amorphous-state HfOF₂, reaction Hf* + 4 F* + 3 Hhfac(g) → Hf vacancy + HfF(hfac)3(g) + 3 HF(g) at a top Hf atom (originally bonded to 6 F), periodic surface cell, 1.39 nm² in area / RPBE//r2SCAN+rVV10 (remark: r2SCAN+rVV10 missed its lab check on which materials etch; one site of one small amorphous model) / overall reaction energy per atom removed: 1.59 eV
non-crystalline SiC hydrogenated to 42 at.% H (cell formula Si₄₀C₄₄H₆₀), reaction Si-H + HCl → Si-Cl + H2 of one molecule with one Si-H bond, at one 1.48 Å bond picked as typical, with the attacked Si bonded to H at 1.48, C at 1.85, C at 1.87 and C at 1.89 Å, and the leaving H to 1 Si, with the molecule beside it, before it reacts / r2SCAN+rVV10 (remark: the glass is a bond-switching model) / Bader charge of the attacked Si: 2.75 e / Bader charge of the leaving H: -0.66 e / Bader charge of the molecule's Cl: -0.40 e / Bader charge of the transferred H: 0.34 e